Computed values

Crystal, Space group, System, Functional, Result
Ca1 Pb1 Sn2 Te4, #10, -, PBEsol, "lowest optical phonon frequency at Γ (imaginary shown as negative) 30.08 1/cm; lattice thermal conductivity at 300 K, averaged over x, y and z 1.973 W/(m K); direction-averaged lattice contribution to the thermal conductivity at 300 K with every element isotopically pure 1.987 W/(m K)"
Ag1 Al1 Ba1 Ge2, #119, -, PET-OMAD-S (machine-learned potential), enthalpy of formation -0.40 eV atom⁻¹
Pd1 Pt6 Ti1, #123, at 5 GPa, r²SCAN, mean density of states in a window of roughly ±0.2 eV centred on E_F 0.843 states/eV per atom
1T-PdS2, -, on the lattice of PdSe2, r2SCAN+D3(BJ), lowest optical phonon frequency at Γ (imaginary shown as negative) 240.4 1/cm